{"formula": "Cd₂AsI", "sg": "No. 156", "case": "atomically thin sheet, 1L", "xc": "LDA", "E_f [eV per atom]": -0.3}
{"formula": "2H-SnS2", "sg": "P-3m1", "measured": "formation enthalpy = -36.7 kcal/mol (berndtite)", "xc": "LDA", "E_f [eV per atom]": -0.5}
{"formula": "ordered Sc₀.₈In₀.₂N", "sg": "No. 12", "xc": "LDA", "remark": "doubtful: it includes the strain energy of another functional's geometry", "E_f [eV per atom]": -2.1}
{"formula": "CdZn5S4TeSe", "sg": "Cm", "xc": "PBEsol", "E_f [eV per atom]": -0.7}